DFT results

BaHo$_{2}$CuO$_{5}$ in Pnma, No. 62 | r2SCAN+U | average Bader volume per Ba atom 22.4 Å3 | average Bader volume per Ho atom 12.5 Å3 | average Bader volume per Cu atom 9.7 Å3 | average Bader volume per O atom 12.8 Å3
Y$_{2}$AuSi$_{2}$ in P4/mbm, No. 127 | DFT-r2SCAN | average Bader volume per Y atom 15.6 Å3 | average Bader volume per Au atom 27.6 Å3 | average Bader volume per Si atom 21.4 Å3
double perovskite Sr$_{2}$MgReO$_{6}$ | DFT-r2SCAN | interband ε$_{2}$ at 3 eV 0.53 | interband ε$_{2}$ at 5 eV 2.6
TlAgTeCl$_{6}$ in P312, No. 149 | r2SCAN+rVV10 | mean atomic volume 30 A^3/atom
MgRuSi in P4/nmm, No. 129 | DFT-r2SCAN | resistivity–mean free path product along the worst axis 45.0 ×10⁻¹⁶ Ω m²
AgPd(BF4)2 in C2/m | DFT-r2SCAN | electron DOS effective mass 16 m₀ | effective density of states in the conduction band at 300 K 1.6e+21 cm^-3 | spacing of the two lowest conduction bands in the spin channel of the CBM 1.24 eV | opposite-spin CB edge relative to the overall CB minimum 1.11 eV | effective hole mass for density of states calculations 28 m₀ | effective density of states at the valence band edge at 300 K 3.7e+21 cm^-3
RhIrGa4 in I41/amd | DFT-r2SCAN | DOS(E$_{F}$) 0.46 per eV per atom
La3SbN in P4/mbm | r2SCAN+rVV10 | C11 133 GPa | C12 58.2 GPa | C13 53.0 GPa | C33 129 GPa | C44 34.9 GPa | C66 45.0 GPa
Co$_{5}$(TeO$_{3}$)$_{4}$Br$_{2}$ in C2/c, No. 15 | DFT-HSE06 | computed minimum direct energy gap 3.94 eV | computed band gap with SOC 3.92 eV
BaNdInO4 in P21/c | DFT-r2SCAN | number of electrons in occupied 5p states per In atom 0.8 | occupied In 5p band center relative to the valence band maximum -2.74 eV | number of electrons in occupied 2p states per O atom 5.0 | occupied O 2p band center relative to the valence band maximum -1.44 eV
NdScNpO$_{6}$ in P-31c, No. 163 | DFT-r2SCAN | energy offset ΔE to the next same-spin valence band 0.00 eV | absolute energy difference between the majority- and minority-spin VBMs 0.67 eV
Fr2K3H5 in C2/m | DFT-HSE06 | computed electronic band gap 3.6 eV
SrCaPd2Ga4 in Amm2 | DFT-r2SCAN | ħω_p (intraband, unscreened) 4.81 eV | lowest bare plasma energy over all polarisations 4.15 eV | lowest volume plasmon energy E$_{p}$ 12.68 eV | localized surface plasmon resonance quality factor −ε$_{1}$/ε$_{2}$ at 633 nm 0.50 | solar absorptivity of the opaque material 37 % | luminous transmittance T$_{lum}$ for a 10 nm thin film 36 %
Mg2ZrPd in Cmcm | DFT-r2SCAN | interband ε$_{2}$ at 3 eV 8.9 | interband ε$_{2}$ at 5 eV 7.2
CaY2PdO6 in P21/c | DFT-r2SCAN | computed minimum direct energy gap 2.28 eV
YPd$_{4}$Ge$_{2}$ in P4$_{2}$/mnm, No. 136 | DFT-r2SCAN | DOS(E$_{F}$) 0.46 per eV per atom
SrAu$_{3}$Ga$_{5}$ in Cmcm, No. 63 | DFT-r2SCAN | CIE L* 85 | a* coordinate in CIELAB color space 1 | yellowness (b*) 0.00 | chroma (C*$_{ab}$) 1
Ca$_{6}$Fe$_{2}$Sn$_{7}$ in C2/m, No. 12 | DFT-r2SCAN | net magnetization 0.0 μ_B/atom
Na4Ni7(PO4)6 in Cm | r2SCAN+U | mean Bader effective charge Q$_{B}$ of Na 0.91 e | mean Bader effective charge Q$_{B}$ of Ni 1.40 e | mean Bader effective charge Q$_{B}$ of P 3.86 e | mean Bader effective charge Q$_{B}$ of O -1.52 e
Hf$_{2}$ON$_{2}$ in P1, No. 1 | DFT-r2SCAN | energy above the convex hull 0.0 meV atom⁻¹ | cohesive energy per atom 7.50 eV/atom | crystallographic density D$_{x}$ 10.49 g/cm3 | ΔH$_{f}$ (incl. SOC) -2.465 eV/atom
HfFe$_{2}$P$_{2}$ in P-3m1, No. 164 | DFT-r2SCAN | nearest-neighbour Fe–P distance 2.22 Å | nearest-neighbour Hf–P distance 2.68 Å
Y$_{2}$MnRh$_{4}$P$_{3}$ in P-4m2, No. 115 | DFT-r2SCAN | net magnetization 0.0 μ_B/atom
YbZn$_{2}$(PO$_{4}$)$_{2}$ in P-1, No. 2 | DFT-r2SCAN | DOS(E$_{F}$) 0.31 per eV per atom
CaTa$_{4}$Se$_{8}$ in R-3m, No. 166 | DFT-r2SCAN | average Bader volume per Ca atom 14.2 Å3 | average Bader volume per Ta atom 13.9 Å3 | average Bader volume per Se atom 30.2 Å3